## amorphous InGaZnO4 of low density (4.75 g/cm³), 9 O atoms (those within 4 Å of the defect) at interstitial H (charge -1; as H on metal; nearest metals Zn at 1.6 Å, In at 2.5 Å, Zn at 2.7 Å, Zn at 3.0 Å and In at 3.1 Å)
r2SCAN meta-GGA results
remark: not checked against measurements; a learned potential made the glass; usually not the lowest form at this charge; includes a lasting rearrangement of the glass; without the cell's charged background, about 0.2 eV higher per unit of positive charge
mean O 1s ΔBE (initial state, same atoms, defective minus defect-free): -0.10 eV